Calculations on a (2 1 1)-oriented Au₂CaMg₄ surface [P4₂/mnm] with r²SCAN yield a vacuum work function of 3.6 eV.
Calculations on a (2 0 1)-oriented D0a NbPt₃ surface with r²SCAN yield a vacuum work function of 5.0 eV.
With r²SCAN, we obtain for a (202̄1)-oriented Ir₃Ni₂Sr surface [P6/mmm] (nonmagnetic calculation) a vacuum work function of 3.9 eV.
With r²SCAN, we obtain for the (112) surface of Tb2TiAl9 [P4/mmm] a vacuum work function of 4.0 eV.
Calculations on a (1 3 0)-oriented BiZr surface [Cmcm] with LDA yield a vacuum work function of 4.3 eV.
With rev-vdW-DF2, we obtain for a (0 0 1)-oriented Nb₃Te surface [P4/nmm] a vacuum work function of 4.0 eV.
With r²SCAN, we obtain for a (2 0 1̄)-oriented Ge₂IrLa₂ surface [C2/m] a vacuum work function of 2.3 eV.
With r²SCAN, we obtain for a (0001)-oriented Mg₂Si₂Y surface [P3̄m1] a vacuum work function of 3.6 eV.
Calculations on a (1 0 0)-oriented CaGe₂Pd₅ surface [I4/mmm] with r²SCAN yield a vacuum work function of 4.2 eV.
Calculations on the (100) surface of half-Heusler MgCuSb [F-43m] with r2SCAN+rVV10 yield a vacuum work function of 4.0 eV.
With r2SCAN+D4, we obtain for a (0 0 1)-oriented tellurium surface [I4/mmm] a vacuum work function of 5.3 eV. Measurements on Te (P3121) find a work function of 4.72 eV.
Calculations on a (1 0 1̄)-oriented Co₂Ga₂Hf₄In₃ surface [P2/m] with r²SCAN yield a vacuum work function of 4.7 eV.